Simulation summary

Formula  Space group  System  Theory  Result
Sc6AlN7  No. 139  at p = 1.5 GPa  r²SCAN  atomic volume 11.0 Å3/atom
V2Ir3Ag  P4/mmm  -  r²SCAN  density 14.99 g/cm^3; nearest-neighbor distance averaged over all atoms 2.601 angstrom; lattice parameter a 2.810 angstrom; c 11.03 angstrom; mean distance d_avg of the 12 nearest atoms from the Ag site 2.887 angstrom
Cd3Mg2Se3TeS  No. 8  -  PET-OMat-S (machine-learned potential)  bulk modulus B 43 GPa
HfRhCoGa  No. 216  -  rMS-RPBEl  magnetic moment per atom 0.25 μB/atom